Compound, Symmetry, Case, Theory, Frequency of the lowest Γ-point optical mode (negative values denote imaginary frequencies) [1/cm]
hexagonal tungsten mononitride, "P6̄m2, hexagonal", on the lattice of WC, DFT-PBE, 435.2